Calculated properties

- gaseous GaH2Me, name: dihydrido(methyl)gallium: CCSD(T)//ωB97X-D3(BJ) (remark: not checked against measurements) adiabatic IP 9.39 eV, EA_ad 0.10 eV, vertical electron detachment energy of the anion 0.73 eV
- Be-substituted wurtzite ZnO (25% cation-site substitution), (0001) film at -3% biaxial strain, one quasi-random Zn36Be12O48 cell: HSE06 on r2SCAN+rVV10 geometries (remark: this method missed its lab check) calculated band gap (counting any defect levels) 3.39 eV
- the aqueous cleavage of the Si-C bond of Si(OSiH3)(OH)2-CH3 (a cluster model of a low-k organosilicate) by acid hydrolysis with H3O⁺, 3 further explicit waters, etchant at 1 mol/L, dissociative path: ωB97M-V/SMD//B3LYP-D4 (remark: this method missed its lab check; probably too high, as the hydronium must stay beside the bond) E_elec(RC) rel. to isolated reactants -40.0 kJ mol⁻¹, electronic energy of the first transition state relative to the separated reactants (Si-C breaks and H transfer) 118.2 kJ/mol, electronic energy of the intermediate relative to the separated reactants (with the bond broken and nothing in its place) 105.7 kJ/mol, ΔEel(separated reactants → product complex) -104.6 kJ mol⁻¹
- reactant-complex minimum on the gas-phase potential energy surface for CH3CH2SH + Si(O)(OSiH3)3 → CH3CHSH + Si(OH)(OSiH3)3, doublet; second reactant: a molecular model of a non-bridging oxygen, which is an Si-O radical; surface modeled: silica: ωB97X-D3(BJ) ΔS with respect to the free reactants at 298 K and 1 bar -204.2 J/(mol K), S–O distance for the extra bond between the two reactants 2.23 Å, S-O MBO (additional reactant–reactant bond) 0.43, Hirshfeld partial charge summed over the first reactant's atoms 0.40 e, excess of spin-up over spin-down electrons on the first reactant's atoms 0.50
- Σ67 (972)[-111] symmetric tilt grain boundary in bcc W: r2SCAN distance from the centre of the largest interstitial void to the nearest atomic nucleus 2.15 Å
- diamond cubic Si, complex of the C interstitial and the N interstitial, charge 0, Cs symmetry, atom: the defect's N, with 3 Si as neighbours: r2SCAN largest eigenvalue of the on-site force-constant matrix (all other atoms held fixed) 46.8 eV/Å², self-force constant along the middle principal axis with the rest of the lattice frozen 21.1 eV/Å², lowest eigenvalue of the single-atom Hessian (all other atoms frozen) 4.17 eV/Å²
- HfO2(-111) (monoclinic, clean surface), surface Hf atom (bonded to 6 O, and to C of the adsorbate; 0.8 Å below the adsorbate-free surface's top heavy atom) beside intact adsorbed InMe3, coverage 0.76 per nm²: r2SCAN ΔSCF on r2SCAN+rVV10 geometries (remark: its lab check passed, but had no case like this; less sure for a transition metal in a compound) Hf 4f7/2 chemical shift referenced to the substrate's own Hf 4f7/2 line 0.05 eV, initial-state contribution to the Hf 4f7/2 core-level shift relative to the substrate peak 0.05 eV, relaxation contribution to the Hf 4f7/2 chemical shift with respect to the substrate peak 0.00 eV
- H-transfer step from adsorbed Ir(CH2CHCHCH2) to the Ir(211) surface, Ir(CH2CHCHCH2)* → Ir(CH2CHCCH2)* + H*: harmonic transition-state theory on r2SCAN+rVV10//rev-vdW-DF2 (remark: the same calculation in rev-vdW-DF2 missed its lab check on barriers) log10(kf/s⁻¹) at 200 °C 6.2, log10(kf/s⁻¹) at 300 °C 7.3, log10(kf/s⁻¹) at 400 °C 8.1, log10 of the site-normalized backward rate constant in s⁻¹ at unit coverages, 300 °C 6.9
- a free-standing (001) film of 3 cation layers cut from α-PbO2-type (Pbcn) TiO2, indexed on a 4.5 × 5.5 × 4.9 Å cell, bare: r2SCAN+rVV10 (remark: not checked against measurements; these methods wrongly put other TiO2 phases below rutile) ΔE vs. bulk rutile (P42/mnm) 837.4 meV per cation, ΔE_bulk of the parent crystal vs. rutile (P42/mnm) -26.6 meV per cation
- an O vacancy near the interface of amorphous Al2O3 on amorphous In3GaZn2O8, 2.4 Å into the amorphous In3GaZn2O8 from interface 2, total charge +1, reaction: H in the O vacancy → the vacancy + H on a nearby anion: r2SCAN + harmonic transition-state theory (remark: one path at one site in one model; may include a change elsewhere in the stack; an end point may not be fully relaxed; only H's modes are counted; no tunnelling; not checked against measurements) hydrogen/deuterium rate ratio of the forward reaction at 125 °C 2.0, hydrogen/deuterium rate ratio of the forward reaction at 400 °C 1.6, factor by which the reverse reaction is faster with hydrogen than with deuterium at 125 °C 5.6, factor by which the reverse reaction is faster with hydrogen than with deuterium at 400 °C 2.8
- otherwise H-covered Ge(110), reaction Cl* + H* → HCl(g) (recombinative desorption) at two bonded surface atoms (Ge-Cl and Ge-H), 1.36 nm² cell: r2SCAN+rVV10 (remark: not checked against measurements) E_rxn to fully separated products 2.13 eV, ΔE(ads. products), pre-desorption reaction energy 1.86 eV, E_des of the gaseous product 0.27 eV
- isolated neutral Ne–Xe diatomic system, lowest electronic state found, head-on collision, by centre-of-mass energy: scalar-relativistic PBE0 (remark: the same calculation in r2SCAN missed its lab check on noble gases' repulsion below 80 eV) r_min at 1 eV 2.352 Å, r_min at 3 eV 2.030 Å, r_min at 10 eV 1.649 Å, r_min at 30 eV 1.295 Å, r_min at 100 eV 0.989 Å, r_min at 300 eV 0.753 Å
- the reaction Al(CH3)3Cl* + MoO2Cl* → Al(CH3)2Cl* + MoO2(CH3)Cl* on Mo(111): r2SCAN+rVV10//rev-vdW-DF2 (remark: the same calculation in rev-vdW-DF2 missed its lab check; close to its periodic image, so may depend on the cell's size; the barrier may be far too high, as the path may not begin at the reactant's lowest pose; only an estimate, as no saddle converged; further bonds break past the saddle) transition-state energy relative to the separately adsorbed reactants 1.00 eV
- (11-24)[1-100] symmetrical tilt boundary in hexagonal close-packed titanium: r2SCAN + Landauer transport (remark: this method missed its lab check; the boundary changed form in its last relaxation) specific resistance 7.55 fΩ m², average probability of electron reflection 83.2 %, Landauer conductance per unit area 0.1103 ×10¹⁵ S/m²
- Al(NH2)⁺ + NH2 + 2e⁻ channel in electron ionization of gas-phase Al(NH2)2: CCSD(T)//ωB97X-D3(BJ) (remark: not checked against measurements) Eth (thermochemical, 0 K) 11.10 eV
- isolated neutral In–Sb diatomic system, lowest electronic state found, head-on collision, by centre-of-mass energy: scalar-relativistic PBE0 (remark: not checked against measurements) r_min at 1 eV 2.127 Å, r_min at 3 eV 1.988 Å, r_min at 10 eV 1.762 Å, r_min at 30 eV 1.514 Å, r_min at 100 eV 1.234 Å, r_min at 300 eV 0.991 Å
- Cl in place of one N atom 4.8 Å below the N-terminated ε-TaN(10-11) surface: RPBE on rescaled rev-vdW-DF2 geometries (remark: the same calculation in rev-vdW-DF2 missed its lab check on pure metals) substitution energy (Cl taken from gaseous HCl minus ½ H2, N returned to gaseous NH3 minus 3/2 H2) 5.76 eV
- dissociation of an isolated InOF molecule into InO and F⁻ upon capture of a free electron: ωB97M-V//ωB97X-D3(BJ) (remark: not checked against measurements) Eth (thermochemical, 0 K) 0.54 eV
- F_O defect in a-In-Zn-O (In/Zn = 1/2), mean over sites: HSE06 (remark: a learned potential made the glass; not checked against measurements; some sites trap no further electrons; some of its traps are shallow in r2SCAN, and may ionise in a larger cell) (+/-) charge transition level below the CBM -0.98 eV
- monoclinic-phase HfO2(010) capacitor with W(110) electrodes and 5.6 excess O atoms per nm², O atom (bonded to 1 Hf at 2.11 Å and 3 W at 2.12 to 2.18 Å; 2.8 Å from the defect's centre; 1.2 Å outside the electrode's outer plane) at a W vacancy (in the electrode's outer plane) in a stack: r2SCAN ΔSCF (remark: atoms' shifts narrowly missed their lab check; one small model of the interface) O 1s core-level shift (CLS) referenced to the same atom in the defect-free cell 0.86 eV
- Ag [#225], self-supporting film (orientation (111), thickness 0.24 nm), 1 atomic layer: PBEsol on rescaled r2SCAN geometries N(EF) 0.251 states/(eV atom)
- isolated neutral S–Sb diatomic system, lowest electronic state found, spin-unrestricted: scalar-relativistic r2SCAN net number of unpaired electrons at 1.2 Å 1, net number of unpaired electrons at 1.3 Å 1, net number of unpaired electrons at 1.4 Å 1, net number of unpaired electrons at 1.5 Å 1, net number of unpaired electrons at 1.6 Å 1, net number of unpaired electrons at 1.8 Å 1
- monoclinic ZrO2(-111) hydroxylated to 4.5 bridged OH groups/nm², O atom (bonded to Mo; accepting an H bond from O) of intact adsorbed MoO2Cl2, coverage 0.75 per nm²: r2SCAN ΔSCF on r2SCAN+rVV10 geometries (remark: not checked against measurements; a bond of the surface opens) O 1s binding energy shift relative to O bonded to Mo in gas-phase MoO2Cl2 -2.76 eV, initial-state component of the O 1s binding energy shift with respect to O bound to Mo in gaseous MoO2Cl2 -1.06 eV, final-state contribution to the O 1s core-level shift relative to O bonded to Mo in gas-phase MoO2Cl2 -1.70 eV
- charge-compensated Al-doped tetragonal ZrO2 (P42/nmc) with Al on 18.8% of cation sites and vacancies on 4.69% of O sites, stress-free, one quasi-random Zr26Al6O61 cell: r2SCAN (remark: not checked against measurements; the tetragonal cell is distorted, and is tetragonal only on average) mean electronic dielectric constant 4.63
- gaseous RuI3, name: ruthenium triiodide: ωB97M-V//ωB97X-D3(BJ) (remark: a ground state's spin is unsure) cation energy change on optimisation from the neutral molecule's geometry 0.01 eV
- gas-phase proton-transfer reaction SiHCl3 + H2O2 → SiHCl2OOH + HCl: PW6B95-D3(BJ)//ωB97X-D3(BJ) (remark: the same calculation in ωB97M-V missed its lab check on activation energies) H(TS) − H(separated reactants) at 298 K on the singlet (S = 0) surface 79.9 kJ mol⁻¹
- Cu [Fm-3m], cleavage through a sheet of Se on Cu sites in the (111) plane, 4.52 Se per nm² or 1 per 4 primitive cells of the plane, neutral cell, cut between atomic planes 2.06 Å apart: r2SCAN+rVV10 on r2SCAN geometries (remark: not checked against measurements) W_sep(with Se) − W_sep(pure) per Se atom for rigid cleavage -1.62 eV, maximum traction under rigid separation (estimated at the r2SCAN peak-traction opening) 15.9 GPa, relative change in maximum cleavage stress with respect to the pristine crystal, estimated at the separation where the r²SCAN traction peaks -33.7 %
- Ru (hcp)/TiN (rock salt, 2 atomic layers)/Ru (hcp) stack in the (0001)/(001)/(0001) orientation, listed from the bottom up, matched at 16:11:16 surface cells, strained by up to 2.1%, each crystal's close-packed rows turned from the last one's by 4° then 4°: PBEsol (remark: the same calculation in r2SCAN missed its lab check; an idealized interface) adhesion energy between the TiN and the upper Ru 2.34 J/m2
- the gas-phase dissociative electron attachment e⁻ + SnClI → SnI⁻ + Cl: CCSD(T)//ωB97X-D3(BJ) (remark: not checked against measurements) Eth (thermochemical, 0 K) 2.26 eV
- amorphous SiO2 with 4.1×10¹⁴ OH/cm², reaction [C5H9O2]* + MoO2Cl2 → Cl* + [C5H9O2]MoO2Cl at a full inhibitor layer of pivalic acid (bound by tBuCOOH + OH* → C5H9O2* + H2O; 2.8 per nm²), 1.45 nm² cell, gas at 10 Pa: transition-state theory on r2SCAN+rVV10 (remark: not checked against measurements; one patch of a glass that a learned potential made; the slab has a lower form; with estimated vibrations) log10 of the net rate per site in s⁻¹ at 250 °C, ignoring competing reactions -11.3, log10 of the net rate per site in s⁻¹ at 400 °C, ignoring competing reactions -9.0, log10 of the net rate per site in s⁻¹ at 550 °C, ignoring competing reactions -7.4
- Si(OH)2-Si + HF reaction in water (Si–Si cleavage, (100)-like edge of the H-capped Si10 cage), 3 further explicit waters, etchant at 1 mol/L, associative path: LC-ωPBE-D3(BJ)/SMD//B3LYP-D4 (remark: this method missed its lab check; the change with temperature is unreliable; the vibrations don't confirm a saddle) log10 of the Eyring rate constant per bond (s⁻¹) at 80 °C and 1 M etchant -0.4
- the gas-phase reaction WCl5I → WCl5 + I: r2SCAN-D4//PBE0-D3(BJ) (remark: spin-orbit coupling is treated only roughly) bond dissociation enthalpy, ΔH_298 96.0 kJ mol⁻¹